{"formula": "Ti₂WAl₂", "sg": "P4/mbm", "xc": "DFT (PBEsol)", "elastic stiffness constant C33 [GPa]": 169.7, "elastic stiffness constant C44 [GPa]": 114.6, "Poisson's ratio ν_H in the Hill approximation": 0.329}
{"formula": "CsRbPdC₂", "sg": "P3m1", "xc": "DFT (r2SCAN)", "elastic stiffness constant C33 [GPa]": 215.4, "elastic stiffness constant C44 [GPa]": 4.33, "Poisson's ratio ν_H in the Hill approximation": 0.329}
{"formula": "YZrGe", "sg": "P4/nmm", "xc": "DFT (r2SCAN)", "elastic stiffness constant C33 [GPa]": 177.3, "elastic stiffness constant C44 [GPa]": 54.51, "Poisson's ratio ν_H in the Hill approximation": 0.262, "longitudinal wave velocity of the polycrystalline aggregate [km s⁻¹]": 5.026, "v_t (polycrystal) [km s⁻¹]": 2.854, "Debye temperature Θ_D from the average sound velocity [K]": 331.1}
{"formula": "NaMg₅", "sg": "P6/mmm", "xc": "vdW-DF3-opt2", "elastic stiffness constant C33 [GPa]": 58.87, "elastic stiffness constant C44 [GPa]": 16.70, "Poisson's ratio ν_H in the Hill approximation": 0.234, "longitudinal wave velocity of the polycrystalline aggregate [km s⁻¹]": 5.621, "v_t (polycrystal) [km s⁻¹]": 3.313, "Debye temperature Θ_D from the average sound velocity [K]": 365.4}